{"compound": "InGaSnGe2Te (013) surface", "space_group": "Pmma", "method": "r²SCAN+rVV10", "surface energy [J/m2]": 0.75}
{"compound": "defect chalcopyrite zinc selenogallate (103) surface", "space_group": "I-4", "method": "r2SCAN meta-GGA", "surface energy [J/m2]": 0.53}
{"compound": "Pb2MgIrO6 (11-1) surface", "space_group": "C2/m", "method": "r2SCAN meta-GGA", "surface energy [J/m2]": 0.91}
{"compound": "MnCo8 (100) surface", "space_group": "I4/mmm", "method": "r2SCAN meta-GGA", "surface energy [J/m2]": 2.54}